Cs4Pb3Sn (P-43n), temperature: 300
functional: Boltzmann equation in r²SCAN
Tr(κL)/3 (r2SCAN, T = 300 K): 0.19 W/m·K
minimum principal component of κph(300 K) from the BTE at the r²SCAN level: 0.19 W/m·K
ratio of largest to smallest principal lattice thermal conductivity at 300 K from the phonon Boltzmann equation at the r²SCAN level: 1.00
⟨Γ/ω⟩ (phonon BTE, r2SCAN, 300 K): 6.10 %
ratio of coherence conductivity κc to total lattice thermal conductivity κL at 300 K (BTE with the r2SCAN functional): 41.00 %

jadeite (AlNaO6Si2), temperature: 300
functional: Boltzmann equation in PET-MAD, on a structure that the potential relaxed and DFT didn't
MLIP-BTE lattice thermal conductivity κL in the best-conducting direction at 300 K: 11.38 W/m·K
lattice thermal conductivity along the least conductive direction at 300 K (BTE, machine-learned potential): 6.87 W/m·K
lattice thermal conductivity anisotropy ratio κ_max/κ_min at 300 K (BTE, machine-learned potential): 1.66
orientation-averaged phonon thermal conductivity at 300 K excluding phonon-isotope scattering (BTE with MLIP force constants): 8.46 W/m·K
coherence fraction κC/κL at 300 K (MLIP, BTE): 7.68 %
fractional four-phonon scattering rate Γ4/Γ_tot of heat-carrying phonons at 300 K from the Boltzmann transport equation (BTE) using an ML interatomic potential: 4.9 %

Hf2O7Y2 pyrochlore
functional: HSE06
computed bandgap: 4.8 eV

GeI2 (R-3m), (10-17) surface
functional: r²SCAN+rVV10
surface energy per unit area: 0.2 J m⁻²

As2MgSe2Te2 (Pnma, orthorhombic)
functional: strained cells' levels (r²SCAN, without spin-orbit coupling)
deformation potential constant E1 for electrons: 2.4 eV

CuInMg2Te4 (I-42m, tetragonal)
functional: r2SCAN
clamped-ion permittivity ε∞ computed with the r2SCAN functional: 7.43

η-Mn3N2 (I4/mmm, tetragonal)
functional: r2SCAN
enthalpy of formation: -0.6 eV/atom
measured: formation enthalpy = -204.2 kJ/mol (tetragonal)

Cd2Li (Immm, orthorhombic)
functional: r2SCAN
enthalpy of formation: -0.2 eV/atom

gamma-Bi2MoO6
functional: r2SCAN
ρ: 8.08 g/cm³
decomposition energy (negative if stable): -18 meV atom⁻¹
E_coh per atom: 4.77 eV/atom
measured: density = 8.26 g/cm³ (γ, koechlinite, pycnometry)

CsP2S6Sc (P312, trigonal)
functional: r²SCAN+rVV10
bulk modulus B: 24 GPa

N3TiYZr(01-13) surface (P3m1, trigonal)
functional: PBEsol
surface energy per unit area: 1.8 J m⁻²

HfS3 (P2_1/m, monoclinic), temperature: 300
functional: HSE06+D3
maximum directional lattice thermal conductivity κ_lat at T = 300 K (BTE with HSE06 force constants): 26.31 W/m·K
isotropic average of κl at 300 K in the absence of isotopic disorder (HSE06 Boltzmann transport calculation): 14.16 W/m·K
proportion of heat-carrying phonon scattering due to 4-phonon interactions at 300 K (Peierls-Boltzmann equation, HSE06 hybrid functional): 8.3 %
phonon mean-free-path at a normalised accumulated thermal conductivity of 0.5 at 300 K (Peierls–Boltzmann equation, HSE06): 85.8 nm
κph(300 K) along a from HSE06 Boltzmann transport calculations: 13.40 W/m·K
lattice thermal conductivity κb at 300 K from HSE06 BTE calculations: 26.31 W/m·K

La2O4Zn (Pnma, orthorhombic)
functional: r²SCAN with independent particles and HSE06's gap
Abbe's number: 34.0
variation of the optical absorption onset with polarisation: 0.66 eV
high-frequency dielectric constant ε∞ in the independent-particle approximation: 3.65
maximum theoretical power conversion efficiency (PCE) of a solar absorber layer 500 nm thick: 0.0 %
absorption coefficient at 589 nm: 0.00 per μm

InS4Sb (I-4, tetragonal)
functional: r²SCAN+rVV10
atomic volume: 27 Å³/atom

Cs2O3Sn2 (R-3m, rhombohedral)
functional: r2SCAN
computed bandgap: 1.3 eV

Ni3O14PdTl4 (R-3m, rhombohedral), temperature: 900, bands: hse06, carriers: electrons, doping: 19
functional: AMSET without the carriers' screening of phonons (r²SCAN's bands fitted to HSE06's, with spin-orbit coupling)
n-type Seebeck coefficient S (10¹⁹ cm⁻³, 900 K, AMSET): -652 μV K⁻¹
maximum n-type power factor at 900 K (AMSET): 10.9 μW/(cm K²)
maximum n-type power factor along the best axis at 900 K (AMSET): 15.7 μW/(cm K²)
AMSET n-type PF_best/PF_worst at 900 K and the optimal doping for the best axis: 13.9
peak n-type ZT at 900 K with an assumed lattice thermal conductivity: 0.83

Ag2O3Ti (P6_3cm, hexagonal)
functional: r²SCAN+U
lattice thermal conductivity along the a axis at 300 K from the Boltzmann transport equation with r2SCAN+U: 1.91 W/m·K
κ_lat,b (300 K, BTE, r²SCAN+U): 1.91 W/m·K
phonon thermal conductivity in the c direction at 300 K from the BTE with r2SCAN+U force constants: 2.04 W/m·K
maximum directional κL at 300 K from the r2SCAN+U phonon Boltzmann transport equation: 2.04 W/m·K
MFP above which phonons contribute half of κL at 300 K from the Boltzmann transport equation with r²SCAN+U: 3.2 nm
r2SCAN+U BTE mean phonon thermal conductivity at 300 K neglecting phonon-isotope scattering: 1.96 W/m·K

Ca6HNSn2 (Fm-3m, cubic)
functional: r2SCAN
bulk modulus B: 46 GPa

ordered NaIn0.5Al0.5Sn2 (P2_1, monoclinic), temperature: 300
functional: r2SCAN
r2SCAN BTE lattice thermal conductivity along c at 300 K: 1.13 W/m·K

Be2CMgN6Ti5 (R3m, rhombohedral)
functional: r2SCAN
enthalpy of formation: -1.5 eV/atom

vacancy-ordered double perovskite Cl6Cs2Ti
functional: r²SCAN+rVV10
magnetic moment: 0.0 μB per atom

wurtzite AgBr (P63mc)
functional: r2SCAN
ε(0): 6
measured: AgBr (Fm-3m): static permittivity = 13.1 (at 2 MHz)

chalcopyrite Sb2SiZn
functional: HSE06
computed bandgap: 1.1 eV

Ga2GeP4Zn (I-42m, tetragonal), temperature: 300
functional: Boltzmann equation in r²SCAN+rVV10
direction-averaged lattice thermal conductivity κL at 300 K from dispersion-corrected r2SCAN: 59.0 W/m·K
minimum principal component of κph(300 K) from the BTE at the r²SCAN level: 58.73 W/m·K
ratio of largest to smallest principal lattice thermal conductivity at 300 K from the phonon Boltzmann equation at the r²SCAN level: 1.01
⟨Γ/ω⟩ (phonon BTE, r2SCAN, 300 K): 0.57 %
ratio of coherence conductivity κc to total lattice thermal conductivity κL at 300 K (BTE with the r2SCAN functional): 0.36 %